First-principles data

Within r2SCAN+D3(BJ), P substituting for S in Cu2HgSnS2Se2 (C2) (1 in 8) is found to have a substitution energy of 1.05 eV.